First-principles data

crystal & symmetry & system & theory & remark & formation energy from the elements [eV/atom] & lab value \\
\hline
LiBi8InTe14 & P2/m & - & PBE+D3 & doubtful: it includes the strain energy of another functional's geometry & -0.3 & - \\
Ba2AlAs & Amm2 & - & DFT-PBEsol & doubtful: it includes the strain energy of another functional's geometry & -0.7 & - \\
1T-TiSe2 & P-3m1 & - & SCAN & doubtful: it includes the strain energy of another functional's geometry & -1.2 & - \\
ordered PbS0.5Se0.5 & R-3m & - & DFT-PBE & - & -0.6 & - \\
MgCd2O3 & Cm & - & DFT (LDA) & - & -1.8 & - \\
In2GaAlAs2N2 & Pm & - & MACE-MPA-0 (machine-learned potential) & - & -0.2 & - \\
ZnPTe3 & C2/m & nanosheet, layer number N = 1 & PET-OMat-S+D3(BJ) (machine-learned potential) & - & 0.1 & - \\
WMoGeSi3 & Pm & - & PET-MAD-S 1.6 (machine-learned potential) & - & -0.3 & - \\
In2GaSb3 & Cc & - & DFT (r2SCAN) & - & -0.2 & - \\
CrB-type MoB & - & - & r²SCAN+rVV10 & doubtful: it includes the strain energy of another functional's geometry & -0.5 & MoB (phase not stated): formation enthalpy -21 kcal/mol (298 K) \\
Ti5NbN6 & P-3m1 & - & DFT-PBE & - & -1.6 & - \\
RbAlGeO4 & P6_3 & - & rSCAN & doubtful: it includes the strain energy of another functional's geometry & -2.4 & - \\
La2SO6 & C2/c & - & MACE-MPA-0 (machine-learned potential) & - & -2.9 & - \\
Sn3Si2Ge3 & Cm & - & SCAN & - & 0.2 & - \\
TiTaC2 & R-3m & - & DFT-PBE & - & -0.8 & - \\
Y2CH2 & P-3m1 & - & DFT-PBEsol & - & -0.6 & - \\